First-principles data

[PBEsol] tetragonal (P42/nmc) Hf0.5Zr0.5O2 with Zn on 6.25% of the cation sites and compensating vacancies on 3.12% of the O sites, stress-free, one quasi-random Hf15Zr15Zn2O62 cell (remark: the same calculation in r2SCAN+rVV10 missed its lab check): average low-frequency dielectric constant at constant strain = 43.4, ε_min^S (static, smallest principal value) = 21.4, intermediate principal low-frequency dielectric constant at constant strain, ionic plus electronic = 43.1, largest principal static ε_r at constant strain = 65.7
[r2SCAN+rVV10 with PBEsol's Born charges and ε∞] perovskite-phase BaTiO3, (001) film at -3% biaxial strain, space group P4mm, pseudocubic axes a ≤ b, single domain at 0 K and fixed strain (remark: this method missed its lab check; the cell is polar, so this may be a frozen ferroelectric's response): mean static dielectric constant ε_0 = 67.6, static out-of-plane permittivity = 18.9, static κ along the a axis = 92.0, static dielectric constant along b = 92.0, static permittivity ε_c = 18.9
[r2SCAN] monoclinic (P21/c) Hf0.5Zr0.5O2 with Co on 6.25% of the cation sites and compensating vacancies on 3.12% of the O sites, stress-free, one quasi-random Hf15Zr15Co2O62 cell: average low-frequency dielectric constant at constant strain = 18.3, ε_min^S (static, smallest principal value) = 15.5, intermediate principal low-frequency dielectric constant at constant strain, ionic plus electronic = 19.3, largest principal static ε_r at constant strain = 20.2
[PBEsol] (La, Nb)-codoped t-HfO2 (P42/nmc) with dopants on 3.12% and 3.12% of cation sites, respectively, stress-free, one quasi-random Hf30LaNbO64 cell (remark: the same calculation in r2SCAN+rVV10 missed its lab check; the tetragonal cell is distorted, and is tetragonal only on average): average low-frequency dielectric constant at constant strain = 30.8, ε_min^S (static, smallest principal value) = 19.6, intermediate principal low-frequency dielectric constant at constant strain, ionic plus electronic = 36.1, largest principal static ε_r at constant strain = 36.7
[LDA] monoclinic (P21/c) ZrO2 with Y on 6.25% of the cation sites and compensating vacancies on 1.56% of the O sites, clamped to the polar phase's (111) plane at +3% biaxial strain, in its own lowest orientation, one quasi-random Zr30Y2O63 cell (remark: not checked against measurements): average low-frequency dielectric constant at constant strain = 20.5, out-of-plane static permittivity at fixed strain, long axis about 55° and twofold axis about 55° from the film normal, with the normal inside the obtuse monoclinic angle = 20.4, average high-frequency dielectric constant ε_∞ = 5.32, ε_min^S (static, smallest principal value) = 17.3, intermediate principal low-frequency dielectric constant at constant strain, ionic plus electronic = 21.6, largest principal static ε_r at constant strain = 22.6
[r2SCAN] monoclinic (P21/c) ZrO2 with Gd on 6.25% of the cation sites and F on 3.12% of the anion sites, stress-free, one quasi-random Zr30Gd2O62F2 cell: average low-frequency dielectric constant at constant strain = 19.9, ε_min^S (static, smallest principal value) = 16.5, intermediate principal low-frequency dielectric constant at constant strain, ionic plus electronic = 21.0, largest principal static ε_r at constant strain = 22.2
[LDA] monoclinic (P21/c) ZrO2 with Ca on 3.12% of the cation sites and compensating vacancies on 1.56% of the O sites, clamped to the polar phase's (111) plane at +2% biaxial strain, in its own lowest orientation, one quasi-random Zr31CaO63 cell (remark: not checked against measurements): average low-frequency dielectric constant at constant strain = 20.5, out-of-plane static permittivity at fixed strain, long axis about 55° and twofold axis about 55° from the film normal, with the normal inside the obtuse monoclinic angle = 21.2, average high-frequency dielectric constant ε_∞ = 5.39, ε_min^S (static, smallest principal value) = 17.6, intermediate principal low-frequency dielectric constant at constant strain, ionic plus electronic = 21.4, largest principal static ε_r at constant strain = 22.4
[PBEsol] tetragonal (P42/nmc) ZrO2 with Al on 12.5% of the cation sites and compensating vacancies on 3.12% of the O sites, with the dopants filling adjacent cation planes in turn, normal to the polar phase's a axis, stress-free, Zr28Al4O62 cell (remark: the same calculation in r2SCAN+rVV10 missed its lab check): average low-frequency dielectric constant at constant strain = 36.5, ε_min^S (static, smallest principal value) = 19.9, intermediate principal low-frequency dielectric constant at constant strain, ionic plus electronic = 40.7, largest principal static ε_r at constant strain = 48.8
[r2SCAN] barium-doped tetragonal HfO2 (space group P42/nmc) with Ba on 3.12% of its cation sites and compensating vacancies on 1.56% of its O sites, clamped to the polar phase's (001) plane at -1% biaxial strain, in its own lowest orientation, one quasi-random Hf31BaO63 cell (remark: the same calculation in r2SCAN+rVV10 missed its lab check; the tetragonal cell is distorted, and is tetragonal only on average): average low-frequency dielectric constant at constant strain = 34.5, static κ normal to the film at fixed strain, in-plane fourfold axis = 34.3, ε_min^S (static, smallest principal value) = 25.6, intermediate principal low-frequency dielectric constant at constant strain, ionic plus electronic = 32.1, largest principal static ε_r at constant strain = 45.6
[r2SCAN+rVV10] O-deficient, Zn-doped monoclinic Hf0.5Zr0.5O2 (P21/c), 3.12% of cation sites holding Zn and 1.56% of O sites empty for charge neutrality, clamped to the polar phase's (001) plane at +2% biaxial strain, in its own lowest orientation, one quasi-random Zr16Hf15ZnO63 cell (remark: not checked against measurements): average low-frequency dielectric constant at constant strain = 18.3, low-frequency clamped dielectric constant normal to the film, long and twofold axes in-plane = 20.5, average high-frequency dielectric constant ε_∞ = 4.68, ε_min^S (static, smallest principal value) = 15.5, intermediate principal low-frequency dielectric constant at constant strain, ionic plus electronic = 18.7, largest principal static ε_r at constant strain = 20.6
[HSE06] (La, Ta)-codoped t-Hf0.5Zr0.5O2 (P42/nmc) with dopants on 6.25% and 6.25% of cation sites, respectively, stress-free, one quasi-random Hf14Zr14La2Ta2O64 cell (remark: the same calculation in r2SCAN+rVV10 missed its lab check): average low-frequency dielectric constant at constant strain = 51.9, ε_min^S (static, smallest principal value) = 22.2, intermediate principal low-frequency dielectric constant at constant strain, ionic plus electronic = 61.7, largest principal static ε_r at constant strain = 71.7
[PBEsol] polar orthorhombic (Pca21) HfO2 with Gd on 12.5% of the cation sites and compensating vacancies on 3.12% of the O sites, stress-free, one quasi-random Hf28Gd4O62 cell: average low-frequency dielectric constant at constant strain = 23.7, long-axis (a) static dielectric constant, strain-clamped = 20.6, ε_b at fixed strain (static) = 24.1, low-frequency dielectric constant along [001], the polar axis, at constant strain = 26.3